| Formula | Space group | System | lab value | Method | Mean lattice thermal conductivity in r2SCAN with dispersion forces at 300 K [W/(m K)] |
|---|---|---|---|---|---|
| rhombohedral Bi2Te3 | R-3m | temperature: 300 | thermal conductivity = 1.5 W/(m K) (298 K, approximate) | Boltzmann equation in r²SCAN+rVV10 | 1.73 |